DFT results

Calculations on Rh in Fm-3m, cubic (uniaxial deformation normal to the (110) planes, Poisson effect suppressed) with PBEsol (remark: past the first instability in r2SCAN) yield a tensile stress (true) at 12% extension of 34.7 GPa, a tensile stress (true) at 15% extension of 37.0 GPa, a tensile stress (true) at 18% extension of 37.9 GPa, a tensile stress (true) at 21% extension of 37.9 GPa, a tensile stress (true) at 24% extension of 37.7 GPa and a tensile stress (true) at 27% extension of 37.7 GPa.

Calculations on a Zn atom (bonded to 4 O; 3.43 Å from the defect) at an O vacancy (charge 0; the missing O was bonded to 1 Ga and 3 Zn; nearest metals Zn at 1.4 Å, Zn at 1.8 Å, Zn at 1.9 Å, Ga at 3.0 Å and Zn at 3.4 Å) in amorphous Ga-Zn oxide (Ga:Zn = 1:5) with r2SCAN (remark: such values missed their lab check; a learned potential made the glass; includes a lasting rearrangement of the glass) yield a ⁶⁷Zn NMR quadrupolar coupling parameter C_Q of 19.7 MHz and a quadrupolar asymmetry parameter η_Q of 0.22.